Q: What does DD-r2SCAN give for a defect pair of substitutional C on the Al site and an interstitial H atom in α-Al2O3 (space group #167) (most stable configuration of each charge state) (remark: depends on the cell's size; not checked against measurements)?
A: The Ω_rel for q = +2 with EF at the valence-band maximum is 6.7 Å³, the relaxation volume (charge state +2, electron reservoir at the CBM) is 22.8 Å³, the rate of change of the formation energy with equibiaxial tensile strain in (001), charge +2, Fermi level at the top of the valence band is 182 meV/%, the rate of change of the formation energy with uniaxial-stress tensile strain along [100], q = +2, Fermi energy at the valence band edge, lowest value over orientations is 45 meV/% and the maximum strain derivative of the defect formation energy over orientations, uniaxial tension along [100], charge state +2, Fermi level at the VBM is 81 meV/%.

Task: estimate the r2SCAN+rVV10 result for rock salt AlN with Fe on 8.33% of the cation sites (stress-free, one quasi-random Al44Fe4N48 cell) (remark: an electronic state is unsure).
Answer: unit-cell volume per cation site 16.68 Å³ and total spin magnetic moment per cell, from a ferromagnetic starting configuration 16 μB

Task: estimate the HSE06-D3(BJ)//r2SCAN+rVV10 result for the etch step (*NH)SiF(CH3)2 + HCl(g) → *NH2 + SiClF(CH3)2(g) (HCl breaking the last Si-N back bond) on α-cristobalite SiO2(101) with 4.9 single silanols per nm² (1.63 nm² cell).
Answer: computed band gap of the thin slab before the reaction step, including surface states 6.88 eV, energy of the highest occupied state of the initial slab, referenced to vacuum -7.91 eV, lowest unoccupied orbital energy of the initial slab on the absolute vacuum scale -1.03 eV, computed HOMO–LUMO gap of the thin slab after the step (including surface states, any gaseous product removed) 6.97 eV, slab HOMO energy vs. vacuum after reaction, with any gas-phase product removed -8.26 eV and E_LUMO − E_vac of the slab (after the step, any gaseous product desorbed) -1.28 eV

Task: estimate the r2SCAN result for Cl diffusion along the Σ5 (310)[001] symmetric tilt grain boundary in fcc Rh (remark: this method missed its lab check).
Answer: energy barrier for migration along [001] of the pair formed by Cl on a Rh site and a Rh vacancy 1.48 eV, energy barrier for migration along [1-30] of the pair formed by Cl on a Rh site and a Rh vacancy 1.45 eV and Cl interstitial/interstitialcy migration energy, [1-30] direction 1.05 eV

Q: What does HSE06 give for a defect pair of substitutional C on the O site and substitutional Sn on the Hf site in monoclinic HfO2 (most stable configuration of each charge state) (remark: its two charges lie on unlike sites or axes; not checked against measurements)?
A: The trap level Et − Ev (2+/2−) is 3.01 eV, the rate of change with pressure of ET − EV for the (+2/-2) level is 4 meV/GPa and the pressure dependence of the (+2/-2) level depth below EC, d(EC − ET)/dP is -4 meV/GPa.

Task: estimate the PBEsol on HSE06 geometries result for Hf on La's site next to interstitial O in hexagonal La2O3 (space group P-3m1) (charge 0, spin 1/2, about Cs symmetry) (remark: this charge is never the stable one).
Answer: total net spin on hafnium atoms 0.00 electrons, total net spin on lanthanum atoms 0.01 electrons and total net spin on oxygen atoms 0.99 electrons

Q: What does PBEsol on HSE06 geometries give for substitutional W on the Ti site in rutile TiO2 (space group #136) (charge 0, spin 1, about Cs symmetry, nucleus: Ti with 6 O at 1.93 to 2.00 Å, 3.56 Å from the atom with the most spin) (remark: not checked against measurements)?
A: The ⁴⁷Ti QCC is -6.62 MHz.

Q: What does r2SCAN ΔSCF give for a Ga atom (neighbours O at 1.83, 1.83, 1.83 and 1.93 Å; nearest metal Ga at 2.90 Å; 2.41 Å from the defect) at interstitial H (charge +1; as a hydroxyl; nearest metals Ga at 2.4 Å, Zn at 2.5 Å, Ga at 2.7 Å, Zn at 2.8 Å and In at 2.9 Å) in amorphous indium gallium zinc oxide with an atomic ratio of In:Ga:Zn = 1:1:2 (remark: not checked against measurements; a learned potential made the glass; without the cell's charged background, about 0.2 eV higher per unit of positive charge)?
A: The ΔBE(Ga 2p) relative to the Ga mean in the defect-free film is 0.54 eV.

Task: estimate the HSE06 + transition-state theory with r2SCAN prefactors result for interstitial hydrogen in amorphous indium gallium zinc oxide (In:Ga:Zn = 1:4:1) (number of atoms: 174, sample index: 5) (remark: a learned potential made the glass; the activation energy is too high, to judge by measurements).
Answer: common logarithm of the pre-exponential diffusion constant D₀ in cm² s⁻¹, charge state +1, 100 to 400 °C -0.9

Q: What does TASK give for a near-interfacial As vacancy in the Al2O3/GaAs(001) heterostructure (Ga-terminated substrate) (d = 7.6 Å from interface 1 on the GaAs side, upper GaAs (001) face with cation termination contacting Al2O3, 4×Ga coordination) (remark: one site in one model; a metastable level in HSE06; the same calculation in HSE06 missed its lab check)?
A: The Et − Ev (+1/0), GaAs is 0.60 eV and the Et − Ev (0/-1), GaAs is 0.45 eV.

Task: estimate the RPBE//rev-vdW-DF2 result for the reaction W(CH3)* → W* + CH3* on Si-terminated tetragonal WSi2(112) precovered with 4.8 CH per nm² (simulation cell of 1.24 nm² in the surface plane) (remark: this method puts whole depositions too far uphill; the surface itself rearranges; the layer rearranges into a higher form than its reference, and a lower one may exist).
Answer: energy change of the surface reaction, each species adsorbed on its own -0.28 eV

Task: estimate the optB88-vdW on rev-vdW-DF2 geometries result for an ordered monolayer of the aminosilane C10H17NSi (O-H* + R-SiMe2(NMe2) → O-SiMe2R* + HNMe2, R = phenyl) on 4H-SiC(0001), with one OH on each top Si atom (remark: not checked against measurements; on the hexagonally stacked one of this polytype's two terraces; a small difference, which magnifies errors; at one density or more, the reference surface relaxed to a lower form).
Answer: ΔE_rxn per additional molecule for a coverage change from 2.04 to 2.44 nm⁻² (exothermic if negative) 2.3 eV

Q: What does TASK on r2SCAN+rVV10 geometries give for a shorted capacitor of polar (Pca21) ZrO2 (001) between Zr-ended ZrN(111) electrodes (8 cation planes thick, rock-salt ZrN strained to fit the film, abrupt single-domain model, polarization counted from cubic fluorite) (remark: the same calculation in HSE06 missed its lab check; the electrode is strained by up to 6.2%; a band edge is near the Fermi level in r2SCAN+rVV10, so carriers may spill into the film; electrons in the film probably pin an interface's barrier)?
A: The electron barrier height for polarization directed away from the interface is 0.93 eV and the EC − EF at the interface that the polarisation points towards is 0.09 eV.

Task: estimate the HSE06 on r2SCAN geometries result for an O atom (bonded to 4 In at 2.08 to 2.31 Å) in amorphous In-Zn oxide (In:Zn = 2:1) (defect-free, quenched sample 4) (remark: such values missed their lab check; a learned potential made the glass).
Answer: oxygen-17 quadrupolar coupling C_Q -2.70 MHz

Task: estimate the PBEsol with a finer k-mesh on r2SCAN+rVV10 geometries result for a shorted capacitor of wurtzite Zn0.67Mg0.33O (0001) between Ta-ended TaC(111) electrodes (8 cation planes thick, ordered alloy with zigzag chains of the rarer cation, rock-salt TaC strained to fit the film, single domain) (remark: the same calculation in r2SCAN+rVV10 missed its lab check; an interface reacted; a band edge is near the Fermi level in r2SCAN+rVV10, so carriers may spill into the film; includes any change in the interface's bonding).
Answer: Φn(P away from electrode) − Φn(P toward electrode) 0.25 eV

Task: estimate the HSE06 result for interstitial Cu near the interface of amorphous HfO2 on amorphous InGaZn4O7 (1.7 Å into the amorphous InGaZn4O7 from interface 2, bonded to 4 O at charge +3, bonded to 3 O + 2 Zn at charge +1, Fermi level at the VBM of amorphous InGaZn4O7, against fcc Cu) (remark: one site in one model; includes a wider rearrangement of the stack; the defect moves or rebonds away from this site; its depth differs with its charge; a hybrid's energy for a metal is a doubtful reference; not checked against measurements).
Answer: ΔHf (q = +2) -3.54 eV

Task: estimate the r2SCAN+rVV10 result for the band of the W-O stretch of O bonded to Hf and three W (mixed with the Hf-O stretch of O bonded to Hf and three W; Hf-O stretch of O bonded to Hf and two W; the highest in wavenumber of 3 such; one mode per cell) at the reacting site after the step HfCl4 → HfCl3* + Cl* on W(110) with O occupying threefold hollows at half-monolayer coverage, (2×1) (lateral cell size 1.1 nm²) (remark: such values missed their lab check in r2SCAN+rVV10; the product may have lower forms).
Answer: harmonic frequency 563 cm^-1

Q: What does r2SCAN give for heavily Re-doped In2O3 (Ia-3) with 3.12% substitution on the In sublattice (9.5×10²⁰ cm⁻³) (neutral dopant in a periodic supercell, site coordinated by 6 O, undoped r2SCAN lattice parameters, site symmetry -3, without SOC) (remark: not checked against measurements)?
A: The penetration of the Fermi level into the conduction band is 1.162 eV.

Task: estimate the LAK on r2SCAN geometries result for heavily silicon-doped BAs (F-43m, 2.3×10²¹ dopant atoms/cm³ on 6.25% of the arsenic sites) (neutral dopants in a periodic supercell, undoped r2SCAN lattice parameters, without SOC) (remark: not checked against measurements).
Answer: Fermi level depth below the valence band maximum (undoped host, rigid-band approximation, same hole concentration) 0.590 eV and Fermi-level DOS of the undoped crystal in the rigid-band approximation (RBA) at the same hole density p 6.5e+21 per eV per cm³

Task: estimate the HISS result for an O vacancy in the near-interface region of La-doped HfO2/SiO2 on Si(001) (1.0 Å into the amorphous HfO2 from interface 2, the first interface of SiO2 with HfO2, total charge 0, reaction: the O vacancy + H2 → 2 H on its cations) (remark: one path at one site in one model; not checked against measurements).
Answer: forward activation energy 0.59 eV, reverse barrier 1.28 eV and reaction energy, ΔE -0.69 eV

Task: estimate the B3LYP-D4/C-PCM result for the first intermediate in the aqueous cleavage of the Sc-N bond of ScCl2(H2O)-NHSc(OH)2(H2O) (a cluster model of ScN) by H2O2 (keeping its O-O bond) (3 further explicit waters, etchant at 1 mol/L, a path on which the metal first binds the new group; at this point: with the bond whole and a new group other than water on the metal).
Answer: interatomic distance r(Sc-N) for the bond to the departing group 2.173 Å

Q: What does HSE06 give for substitutional Co on the As site in alpha-As2Se3 (3-fold Se-coordinated 4e site, d_avg = 2.42 Å, each μ fixed at its elemental-phase value) (remark: a hybrid suits this metal reservoir poorly; not checked against measurements)?
A: The E_form (EF at midgap) is -0.35 eV, the ground-state defect charge for EF − EV = Eg/2 is -1 e, the E_f(q = +2, EF = E_VBM) is -0.32 eV, the E_f(q = 0, EF = E_VBM) is 0.23 eV and the E_f(q = -1, EF = E_VBM) is 0.67 eV.

Task: estimate the optB88-vdW//rev-vdW-DF2 result for the reaction HI* → H* + I* on Ru(0001) precovered with 1.3 PhEt per nm² (1.59 nm² cell, PhEt: ethylbenzene) (remark: not checked against measurements).
Answer: energy change of the surface reaction, each species adsorbed on its own -2.17 eV

Task: estimate the LC-ωPBE-D3(BJ)/SMD//B3LYP-D4 result for the breaking of the Ge-Si bond in a cluster model of SiGe, Ge(OH)F2-SiH3, on reaction with HF2⁻ in the aqueous phase (3 added explicit waters, c(etchant) = 1 mol/L, along the associative path) (remark: this method missed its lab check; no saddle was found, so a constrained structure stands in for it).
Answer: free energy of the Ge–F bond-forming transition state TS1 relative to the isolated reactants at 25 °C 32.1 kJ mol⁻¹